With r²SCAN, we obtain for the complex formed by C replacing O and Cu in an interstitial position (C_O–Cu_i) in corundum (aluminum(III) oxide) (charge -1, atom: Al with 5 O at 1.84 to 2.30 Å and 1 C at 1.86 Å, 1.9 Å from the defect) a ground-state q_Bader(Al) of 2.46 e and a change in Al Bader charge relative to the perfect crystal of -0.06 e. Calculations on a surface Al atom (bonded to H and 9 Al; 0.2 Å above the adsorbate-free surface's top heavy atom) beside the adsorbed product of the step NH3 → NH2* + H* (NH3 dissociates at a bond to H) on bare (111)-oriented aluminum surface (coverage 0.91 per nm²) with r2SCAN on r2SCAN+rVV10 geometries (remark: the product may have lower forms) yield a Bader atomic charge q(Al) in the electronic ground state of 0.71 e and an Al Bader charge (core-hole state, incl. hole charge) of -0.71 e.